## Co in Fm-3m, solute Sn on the (111) surface, unreconstructed, with the B step (close-packed, with a triangular microfacet), on the vicinal (332) surface with terraces 11.3 Å wide, one Sn per 7.3 Å of step, with Sn as an adatom on the terrace, in an fcc hollow
r2SCAN+rVV10 on rescaled PBEsol geometries results
local magnetic moment on Sn: 0.2 μ_B